First-principles data

Within HSEsol, WMo3Se12 [P4] (remark: doubtful: it includes the strain energy of another functional's geometry) is found to have an enthalpy of mixing ΔH_mix from the P4/ncc end members WSe3 and MoSe3 of -0.492 meV/atom.

Within GFN1-xTB (tight binding), W3MoSe12 [P4] (remark: doubtful: the cell and its end members may not have kept one structure) is found to have an enthalpy of mixing ΔH_mix from the P4/ncc end members WSe3 and MoSe3 of -4.076 meV/atom.